DFT results

| Crystal | Space group | Case | Method | Remark | Result |
|---|---|---|---|---|---|
| Ba2Au6In | Fm-3m | - | PET-MAD-S 1.6 (machine-learned potential) | - | longitudinal wave velocity of the polycrystalline aggregate 2.798 km/s; aggregate shear-wave velocity VS 1.240 km/s; elastic-constant Debye temperature TD 142.2 K |
| Sc4In3N7 | I4/mmm | under 12 GPa pressure | DFT-LDA | doubtful: the gap is so narrow that the bands may be inverted | hole conductivity effective mass (directional harmonic mean) 0.478 m0 |
| La2Te2HF | P-6m2 | - | TASK | - | hole conductivity effective mass (directional harmonic mean) 0.674 m0 |
| Ag2ClI | P3m1 | +1.5% uniaxial strain along [11-20] | DFT-LDA | - | theoretical VBM–CBM gap 0.57 eV |